DFT results

Within r2SCAN meta-GGA, Y3Co2Au (P4/mmm) is found to have an unsigned quadrupole coupling constant (QCC) of Au of 270 MHz and a highest NQR transition frequency for Au of 135 MHz.

Mg2IrSi2 (P4/mbm) was studied in r2SCAN meta-GGA, where its unsigned quadrupole coupling constant (QCC) of Ir equals 796 MHz and its highest NQR transition frequency for Ir equals 398 MHz.

Within r2SCAN meta-GGA, VCoIr6 (P4/mmm) is found to have an unsigned quadrupole coupling constant (QCC) of Co of 4.49 MHz and a highest NQR transition frequency for Co of 0.963 MHz.

CsAuAsS3 (C2/m) was studied in r2SCAN+rVV10, where its unsigned quadrupole coupling constant (QCC) of Au equals 713 MHz, its highest NQR transition frequency for Au equals 357 MHz and its arsenic electric field gradient (EFG) asymmetry parameter equals 0.18.

Within r2SCAN+rVV10, CsAuSe (Cmcm) is found to have an unsigned quadrupole coupling constant (QCC) of Au of 660 MHz and a highest NQR transition frequency for Au of 331 MHz.

Within r2SCAN+rVV10, CaHgBr2 (R-3m) is found to have an unsigned quadrupole coupling constant (QCC) of Hg of 3.76 MHz and a highest NQR transition frequency for Hg of 1.88 MHz.

Within r2SCAN+rVV10, Sr2CoIr (R3m) is found to have an unsigned quadrupole coupling constant (QCC) of Ir of 53.1 MHz and a highest NQR transition frequency for Ir of 26.5 MHz.

SrAuGa6 (P4/mmm) was studied in r2SCAN meta-GGA, where its unsigned quadrupole coupling constant (QCC) of Au equals 111 MHz and its highest NQR transition frequency for Au equals 55.6 MHz.

Ca2IrPtN (P4/mmm) was studied in r2SCAN meta-GGA, where its unsigned quadrupole coupling constant (QCC) of Ir equals 1152 MHz and its highest NQR transition frequency for Ir equals 576 MHz.

Mg2Ir2AgZn5 (P4/mbm) was studied in r2SCAN meta-GGA, where its unsigned quadrupole coupling constant (QCC) of Ir equals 211 MHz, its highest NQR transition frequency for Ir equals 108 MHz and its electric field gradient V_zz at Ag equals -1.28 ×10²¹ V/m².

SrIrAl5 (P4/mmm) was studied in r2SCAN meta-GGA, where its unsigned quadrupole coupling constant (QCC) of Ir equals 44.0 MHz and its highest NQR transition frequency for Ir equals 22.0 MHz.

ScAu4 (I4/m) was studied in r2SCAN meta-GGA, where its unsigned quadrupole coupling constant (QCC) of Au equals 101 MHz and its highest NQR transition frequency for Au equals 52.6 MHz.

Within r2SCAN meta-GGA, Ba2SrCaNi (P4/mmm) is found to have an unsigned quadrupole coupling constant (QCC) of Sr of 7.89 MHz and a highest NQR transition frequency for Sr of 1.32 MHz.

ordered HfCoIrGa0.5Al0.5 (P-4m2) was studied in r2SCAN meta-GGA, where its unsigned quadrupole coupling constant (QCC) of Ir equals 29.6 MHz and its highest NQR transition frequency for Ir equals 14.8 MHz.

Within r2SCAN meta-GGA, ScAu2Zn4 (P4_2/mnm) is found to have an unsigned quadrupole coupling constant (QCC) of Au of 313 MHz and a highest NQR transition frequency for Au of 165 MHz.

Ba6MgZn (I4/mmm) was studied in r2SCAN meta-GGA, where its unsigned quadrupole coupling constant (QCC) of Zn equals 4.27 MHz and its highest NQR transition frequency for Zn equals 1.25 MHz.

AuIrF6 (P-1) was studied in r2SCAN+rVV10, where its unsigned quadrupole coupling constant (QCC) of Ir equals 551 MHz and its highest NQR transition frequency for Ir equals 302 MHz.

Within r2SCAN meta-GGA, TiAuZn4 (P6/mmm) is found to have an unsigned quadrupole coupling constant (QCC) of Au of 278 MHz and a highest NQR transition frequency for Au of 139 MHz.

LaAu2InGa (P4/nmm) was studied in r2SCAN meta-GGA, where its unsigned quadrupole coupling constant (QCC) of In equals 2.86 MHz and its highest NQR transition frequency for In equals 0.476 MHz.

Within r2SCAN meta-GGA, BaAuScSe2S (Cmcm) is found to have an unsigned quadrupole coupling constant (QCC) of Au of 54.8 MHz and a highest NQR transition frequency for Au of 28.1 MHz.

Sc2AuSi2 (P4/mbm) was studied in r2SCAN meta-GGA, where its unsigned quadrupole coupling constant (QCC) of Au equals 54.0 MHz, its highest NQR transition frequency for Au equals 27.0 MHz and its silicon electric field gradient (EFG) asymmetry parameter equals 0.40.

Within r2SCAN meta-GGA, Ti2IrIn (P4/mmm) is found to have an unsigned quadrupole coupling constant (QCC) of Ir of 92.3 MHz and a highest NQR transition frequency for Ir of 46.1 MHz.

KAu(N3)4 (C2/c) was studied in r2SCAN meta-GGA, where its unsigned quadrupole coupling constant (QCC) of Au equals 245 MHz and its highest NQR transition frequency for Au equals 123 MHz.

Within r2SCAN+rVV10, BaHg2Br6 (C2/c) is found to have an unsigned quadrupole coupling constant (QCC) of Hg of 335 MHz and a highest NQR transition frequency for Hg of 176 MHz.

Ti2IrPdGa2 (P-6m2) was studied in r2SCAN meta-GGA, where its unsigned quadrupole coupling constant (QCC) of Ir equals 608 MHz and its highest NQR transition frequency for Ir equals 304 MHz.

CaIrGe2 (Cmcm) was studied in r2SCAN meta-GGA, where its unsigned quadrupole coupling constant (QCC) of Ir equals 198 MHz and its highest NQR transition frequency for Ir equals 109 MHz.

Within r2SCAN meta-GGA, BaAuGa3 (I4mm) is found to have an unsigned quadrupole coupling constant (QCC) of Au of 68.6 MHz and a highest NQR transition frequency for Au of 34.3 MHz.

GeIrS (P2_1/c) was studied in r2SCAN meta-GGA, where its unsigned quadrupole coupling constant (QCC) of Ir equals 335 MHz and its highest NQR transition frequency for Ir equals 170 MHz.

CsAu (Cmcm) was studied in r2SCAN meta-GGA, where its unsigned quadrupole coupling constant (QCC) of Au equals 249 MHz and its highest NQR transition frequency for Au equals 133 MHz.

Zr3NiPtAuZn3 (P-6) was studied in r2SCAN meta-GGA, where its unsigned quadrupole coupling constant (QCC) of Au equals 232 MHz and its highest NQR transition frequency for Au equals 116 MHz.

Within r2SCAN meta-GGA, Ca2PtIrO6 (C2/m) is found to have an unsigned quadrupole coupling constant (QCC) of Ir of 384 MHz and a highest NQR transition frequency for Ir of 216 MHz.

Within r2SCAN meta-GGA, Zr3NiRhIrAl3 (P-6) is found to have an unsigned quadrupole coupling constant (QCC) of Ir of 892 MHz and a highest NQR transition frequency for Ir of 446 MHz.